## cadmium cyanamide in R3̄m, no. 166, (0001) plane strained biaxially by -1.6%
vdW-DF-cx results
mean electron effective mass: 0.69 m_e

## B₆As₅Sb in Pm, no. 6, (100) plane strained biaxially by -1%
TASK results
mean electron effective mass: 0.28 m_e

## ordered Ga₀.₆₂₅Al₀.₃₇₅N in R3m, no. 160
GGA-PBEsol results
mean electron effective mass: 0.22 m_e

## TiW2O8 in P-3m1
HSE06+D3 results
mean electron effective mass: 0.83 m_e

## KTlAu₂I₄ in I222, no. 23
LAK results
mean electron effective mass: 0.84 m_e

## Li₂TlAsI₆ in R3̄, no. 148
HSE results
mean electron effective mass: 0.52 m_e

## KSrP in P4/nmm
AM05 results
mean electron effective mass: 0.26 m_e

## BaSiP₂O₈ in C2/m, no. 12
BEEF-vdW results
mean electron effective mass: 0.53 m_e

## C22H12S2 in P21, +3% shear strain between [010] and [100]
PBEsol+D3(BJ) results
remark: doubtful: the cells may differ in a second way, such as a distortion that only some of them made, so their differences needn't come from the stated change
mean electron effective mass: 1.66 m_e

## C₁₆H₆S₆ in C2/c, no. 15, P = 1 GPa
r2SCAN+D3(BJ) results
remark: doubtful
mean electron effective mass: 2.56 m_e

## SrAg₂Te₂ in C2/c, no. 15
HSE results
mean electron effective mass: 0.20 m_e

## TaVO₅ in Pmc2₁, no. 26, (001) plane strained biaxially by +3%
DFT-LDA results
mean electron effective mass: 1.44 m_e

## MgGeZn₄O₆ in P3, no. 143
GGA-PBEsol results
mean electron effective mass: 0.55 m_e

## lithium tantalate in Cmmm, no. 65
r²SCAN results
mean electron effective mass: 0.53 m_e

## Al₂Ti₂O₇ in C2/c, no. 15
TPSS results
mean electron effective mass: 2.61 m_e

## ordered Sc₂Te₀.₅Se₂.₅ in C2, no. 5, [100] axis strained uniaxially by +3.6%
HSE results
remark: doubtful
mean electron effective mass: 1.10 m_e

## ordered Mg₀.₂₅Hg₀.₂₅Zn₀.₅Te in Amm2, no. 38
GGA-PBEsol results
mean electron effective mass: 0.05 m_e

## Ga₂S₂Te in I4₁md, no. 109, (110) plane strained biaxially by -1%
GGA-PBEsol results
mean electron effective mass: 0.36 m_e

## C₂₀H₁₀N₄O₂ in P1̄, no. 2, P = 1 GPa
rVV10 results
mean electron effective mass: 1.67 m_e

## CsInMo₂O₈ in P3̄m1, no. 164, uniaxial strain ∥ [112̄0]: +2.4%, transverse dimensions constant
GGA-PBEsol results
remark: doubtful
mean electron effective mass: 2.67 m_e

## BiSbO4 in Cmmm
r²SCAN results
remark: doubtful: two programs disagree under PBEsol
mean electron effective mass: 0.66 m_e

## Mg4Zn4S7Se in P3m1
HSE results
mean electron effective mass: 0.22 m_e

## ordered K₀.₅Na₀.₅BaBr₃ in R3, no. 146
GGA-PBEsol results
mean electron effective mass: 0.37 m_e

## xenon in Im3̄m, no. 229, P = 2 GPa
r2SCAN+D3(BJ) results
mean electron effective mass: 0.33 m_e

## ordered Cs₀.₅Rb₀.₅Cu₂Cl₂I in Pm, no. 6
SG4 results
mean electron effective mass: 0.38 m_e

## HgInBr4 in P-1, on the lattice of HgGaBr4
r2SCAN+rVV10 results
mean electron effective mass: 0.82 m_e

## NaScTe₂ in P6₃/mmc, no. 194
HSE results
mean electron effective mass: 0.57 m_e

## ScBiO₃ in P3̄m1, no. 164
rSCAN results
mean electron effective mass: 0.56 m_e

## C9H9ClN2O2 in P-1, +1.6% biaxial strain in the (001) plane
rVV10 results
remark: doubtful
mean electron effective mass: 2.68 m_e

## ordered PbSn₀.₅Si₀.₅P₂ in I4̄, no. 82
SOGGA11 results
remark: doubtful: it relaxed to a cell whose proportions differ from the given one's by over 8%
mean electron effective mass: 0.19 m_e

## MgSbTe2Br in C2/m
r²SCAN results
remark: doubtful
mean electron effective mass: 0.27 m_e

## BeZnSn₂As₄ in I4̄, no. 82
r²SCAN results
mean electron effective mass: 0.06 m_e